First-principles data

* glassy Ga2O3, O atom (bonded to 3 Ga; 3.12 Å from the defect) at an O vacancy (charge 0; the missing O was bonded to 2 Ga; nearest metals Ga at 1.3 Å, Ga at 1.6 Å, Ga at 3.0 Å, Ga at 3.5 Å and Ga at 3.7 Å): HSE06 on r2SCAN geometries (remark: such values missed their lab check; a learned potential made the glass; includes a lasting rearrangement of the glass) C_Q(¹⁷O) 5.52 MHz
* reduced-density amorphous InGaZnO4 (ρ = 5.53 g cm⁻³), O atom (bonded to 2 In and 1 Ga; 3.51 Å from the defect) at interstitial H (charge +1; as a hydroxyl; nearest metals Ga at 2.4 Å, In at 2.7 Å, Ga at 2.8 Å, Zn at 2.9 Å and Ga at 2.9 Å): r²SCAN (remark: such values missed their lab check; a learned potential made the glass) C_Q(¹⁷O) 4.56 MHz, electric-field-gradient (EFG) asymmetry η 0.61